First-principles data

reaction of SiBr$_3$OCH$_3$ with CH$_3$OH to form SiBr$_2$(OCH$_3$)$_2$ and HBr in the gas phase by r²SCAN-D4//ωB97X-D3(BJ) => molar reaction enthalpy Δ$_r$H at T = 298 K -36.0 kJ/mol
W occupying Sc sites at the coincidence-lattice interface of Al$_3$Sc(111) against N-terminated TaN(0001) (WC structure), 1 solute per 0.87 nm², 1:4 surface unit cell match, twist angle 0°, TaN strain -1.6% and -1.6% by DFT-PBEsol (remark: the same calculation in r2SCAN missed its lab check; an idealized interface, with no sites tried inside the TaN; the conductor would break within itself first; the fracture surfaces are metastable) => Rice-Wang change in work of separation per solute atom, solute on the Al$_3$Sc fracture surface (negative if embrittling) -0.68 eV
SiH4 adsorbed on Ru/Si-terminated CsCl-type RuSi(110) precovered with 3.1 PF3 per nm², surface cell area 0.97 nm² by rev-vdW-DF2 => minimum adsorbate–surface Si–Ru distance 2.42 Å, minimum adsorbate–surface H–Ru distance 1.68 Å, longest silicon-hydrogen bond length in the adsorbate 1.83 Å
Bi at the Σ3 (111)[1-10] symmetric tilt grain boundary in bcc Mo, one solute atom per 0.69 nm² by DFT-r2SCAN (remark: only its sign was checked against measurements) => Δ(2γ_int) per solute atom in the Rice-Wang model, solute at its most stable site on either fracture surface (negative = embrittling) -2.80 eV, Δ(2γ_int), solute at its most stable site on either fracture surface -0.65 J/m2